Calculations on a mercury vacancy in ordered Hg0.25Zn0.75Se [Pmn21] (in the growth that favours it most) with r²SCAN+rVV10 with HSE06 band edges (remark: further charges may be stable) yield a formation energy with Fermi level in mid gap of 1.22 eV.

Calculations on BaBAsO5 [P3121] with DFT-r2SCAN yield an energy above hull of 0.0 meV/atom, a cohesive energy of 5.56 eV/atom and a density of 4.57 g/cm³.